DFT results

Within GGA-PBEsol, a neutral Y interstitial in Y6SbTe3S2 in C2/m (36-atom cell, from the pure elements) is found to have a ΔEf of 3.9 eV.
The neutral O self-interstitial in TiSiO₄ (titanium orthosilicate) in P-42₁m (48-atom cell, μi = μi(pure element)) was studied in r²SCAN, where its ΔEf equals 2.3 eV.